{"formula": "HfTiO4", "sg": "Pmc21", "case": "neutral Ti-on-Hf antisite, 24-atom cell", "xc": "GGA-PBE", "mean radial displacement of the defect's first coordination shell (positive outward) [Å]": -0.096, "displacement d_max of the most displaced host atom [Å]": 0.247}
{"formula": "Na2MoO4", "sg": "Fd-3m", "case": "neutral Na vacancy, 28-atom cell", "xc": "r2SCAN meta-GGA", "mean radial displacement of the defect's first coordination shell (positive outward) [Å]": 0.089, "displacement d_max of the most displaced host atom [Å]": 0.121}
{"formula": "Ga4Se3S", "sg": "P3m1", "case": "neutral S vacancy, 32-atom cell", "xc": "r²SCAN+D3(BJ)", "mean radial displacement of the defect's first coordination shell (positive outward) [Å]": -0.107, "displacement d_max of the most displaced host atom [Å]": 0.107}
{"formula": "trigonal SnSi4C5", "sg": "P3m1, No. 156", "case": "neutral C vacancy (VC) (site 4 of 5), 30-atom supercell", "xc": "GGA-PBE", "mean radial displacement of the defect's first coordination shell (positive outward) [Å]": 0.058, "displacement d_max of the most displaced host atom [Å]": 0.192}
{"formula": "trigonal In3GaSe4", "sg": "P3m1, No. 156", "case": "neutral Ga vacancy (VGa), 32-atom supercell", "xc": "PBE+D3(BJ)", "mean radial displacement of the defect's first coordination shell (positive outward) [Å]": -0.531, "displacement d_max of the most displaced host atom [Å]": 1.171}
{"formula": "hexagonal TaN", "sg": "P-62m, No. 189", "case": "neutral Ta vacancy (VTa) (3-fold site), 36-atom supercell", "xc": "GGA-PBEsol", "mean radial displacement of the defect's first coordination shell (positive outward) [Å]": 0.029, "displacement d_max of the most displaced host atom [Å]": 0.031}
{"formula": "α-GeSe", "sg": "Pnma, No. 62", "case": "neutral Ge vacancy (VGe), 32-atom supercell", "xc": "rev-vdW-DF2", "mean radial displacement of the defect's first coordination shell (positive outward) [Å]": -0.068, "displacement d_max of the most displaced host atom [Å]": 0.274}
{"formula": "rhombohedral Nb3CP2", "sg": "R32, No. 155", "case": "neutral C-on-P antisite (CP), 24-atom supercell", "xc": "GGA-PBEsol", "mean radial displacement of the defect's first coordination shell (positive outward) [Å]": -0.140, "displacement d_max of the most displaced host atom [Å]": 0.210}
{"formula": "Si2CGe", "sg": "R3m", "case": "neutral Ge vacancy (site 1 of 2), 32-atom cell", "xc": "GGA-PBE", "mean radial displacement of the defect's first coordination shell (positive outward) [Å]": -0.478, "displacement d_max of the most displaced host atom [Å]": 0.508}
{"formula": "BaTiO3", "sg": "Amm2", "case": "neutral O vacancy (next to 2 Ti), 30-atom cell", "xc": "GGA-PBEsol", "mean radial displacement of the defect's first coordination shell (positive outward) [Å]": 0.097, "displacement d_max of the most displaced host atom [Å]": 0.162}
{"formula": "inverse spinel MgGa2O4", "sg": "Imma", "case": "neutral O vacancy (next to 3 Ga and 1 Mg), 28-atom cell", "xc": "GGA-PBEsol", "mean radial displacement of the defect's first coordination shell (positive outward) [Å]": -0.032, "displacement d_max of the most displaced host atom [Å]": 0.257}
{"formula": "Ge2Si3C3Sn2", "sg": "Cm", "case": "neutral Si vacancy (site 3 of 3), 30-atom cell", "xc": "GGA-PBEsol", "mean radial displacement of the defect's first coordination shell (positive outward) [Å]": -0.427, "displacement d_max of the most displaced host atom [Å]": 0.439}
{"formula": "InTe", "sg": "R3m", "case": "neutral Te vacancy (site 2 of 2), under +1.2% of biaxial strain in the (0001) plane, 28-atom cell", "xc": "PBE+D3(BJ)", "mean radial displacement of the defect's first coordination shell (positive outward) [Å]": -0.442, "displacement d_max of the most displaced host atom [Å]": 0.506}
{"formula": "rhombohedral CdZn5O6", "sg": "R3, No. 146", "case": "neutral Zn vacancy (VZn) (site 3 of 3), 24-atom supercell", "xc": "GGA-PBEsol", "mean radial displacement of the defect's first coordination shell (positive outward) [Å]": 0.247, "displacement d_max of the most displaced host atom [Å]": 0.504}
{"formula": "monoclinic In4Ga2P3As3", "sg": "Cm, No. 8", "case": "neutral P vacancy (VP) (site 3 of 3), 36-atom supercell", "xc": "r2SCAN meta-GGA", "mean radial displacement of the defect's first coordination shell (positive outward) [Å]": -0.109, "displacement d_max of the most displaced host atom [Å]": 0.802}
{"formula": "spinel CdIn2O4", "sg": "Fd-3m, No. 227", "case": "neutral Cd vacancy (VCd), 28-atom supercell", "xc": "GGA-PBEsol", "mean radial displacement of the defect's first coordination shell (positive outward) [Å]": 0.109, "displacement d_max of the most displaced host atom [Å]": 0.116}
{"formula": "elpasolite Cs2AgSbCl6", "case": "neutral Ag-on-Cs antisite (AgCs), 30-atom supercell", "xc": "GGA-PBEsol", "mean radial displacement of the defect's first coordination shell (positive outward) [Å]": -0.039, "displacement d_max of the most displaced host atom [Å]": 0.959}
{"formula": "SnSSe", "sg": "P21/m", "case": "neutral Se vacancy, 24-atom cell", "xc": "PBE+D3(BJ)", "mean radial displacement of the defect's first coordination shell (positive outward) [Å]": 0.090, "displacement d_max of the most displaced host atom [Å]": 0.474}
{"formula": "tetragonal HfTi4N5", "sg": "I4/m, No. 87", "case": "neutral Ti vacancy (VTi), 30-atom supercell", "xc": "GGA-PBE", "mean radial displacement of the defect's first coordination shell (positive outward) [Å]": 0.085, "displacement d_max of the most displaced host atom [Å]": 0.129}
{"formula": "orthorhombic TiV3O8", "sg": "Cmmm, No. 65", "case": "neutral Ti-on-vanadium antisite (Ti_V) (site 1 of 2), 24-atom supercell", "xc": "GGA-PBEsol", "mean radial displacement of the defect's first coordination shell (positive outward) [Å]": 0.031, "displacement d_max of the most displaced host atom [Å]": 0.075}
{"formula": "cubic CuIn5Se8", "sg": "F-43m, No. 216", "case": "neutral In vacancy (VIn) (4-fold site), 28-atom supercell", "xc": "r2SCAN meta-GGA", "mean radial displacement of the defect's first coordination shell (positive outward) [Å]": -0.110, "displacement d_max of the most displaced host atom [Å]": 0.207}
{"formula": "tetragonal Ba2CuHgS4", "sg": "P4/mmm, No. 123", "case": "neutral Hg-on-S antisite (HgS) (5-fold site), 32-atom supercell", "xc": "r2SCAN meta-GGA", "mean radial displacement of the defect's first coordination shell (positive outward) [Å]": -0.034, "displacement d_max of the most displaced host atom [Å]": 1.610}
{"formula": "tetragonal Nb4CoP", "sg": "P4/mcc, No. 124", "case": "neutral P vacancy (VP), 24-atom supercell", "xc": "GGA-PBE", "mean radial displacement of the defect's first coordination shell (positive outward) [Å]": -0.031, "displacement d_max of the most displaced host atom [Å]": 0.162}
{"formula": "Al4P3As", "sg": "P-4m2", "case": "neutral P vacancy (site 2 of 2), under +1.5% of biaxial strain in the (001) plane, 32-atom cell", "xc": "GGA-PBE", "mean radial displacement of the defect's first coordination shell (positive outward) [Å]": -0.157, "displacement d_max of the most displaced host atom [Å]": 0.202}